With r2SCAN meta-GGA, we obtain for NbNiRhIr in Pmmm a calculated E_gap of 0.00 eV.
Calculations on monoclinic ScVO2(SeO3)2 in P2_1/c, no. 14 with r2SCAN meta-GGA yield a calculated E_gap of 2.78 eV.
Calculations on triclinic C8H36N4O16P4 in P-1, no. 2 with HSE06 hybrid DFT yield a calculated E_gap of 7.28 eV.
Calculations on rhombohedral CsNpTeSe in R3m, no. 160 with HSE06 hybrid DFT yield a calculated E_gap of 1.81 eV.
With GW (G₀W₀@r2SCAN), we obtain for monoclinic As2Se2S in C2/m, no. 12 a calculated E_gap of 1.13 eV. As measured, As2Se2S (amorphous) has an optical gap of 1.62 eV (298 K, photon energy where absorption coefficient is about 8 cm-1, optical transmission).
With r2SCAN meta-GGA, we obtain for tetragonal Co2AlSi in P4/mmm, no. 123 a calculated E_gap of 0.00 eV.
Calculations on ZnFeGe2O6 in P21/c with HSE06 hybrid DFT yield a calculated E_gap of 1.64 eV.
Calculations on SrSn5Br12 in C2/m with r2SCAN+rVV10 yield a calculated E_gap of 2.23 eV.